According to TASK on r²SCAN geometries, ZnSe (F-43m) at 6.25% As occupancy of the Se site (1.4×10²¹ As atoms per cm³) (periodic array of neutral dopants, at the undoped r2SCAN lattice, no spin-orbit coupling) (remark: not checked against measurements) has a mean energy of the As p level in the valence band (above the valence band edge) of -0.56 eV, a bottom of the As p level in the valence band (above the valence band edge) of -0.69 eV, a top of the As p level in the valence band (above the valence band edge) of -0.46 eV, a filling of the As p level in the valence band of 100 % and a share on As of the As p level in the valence band of 29 %.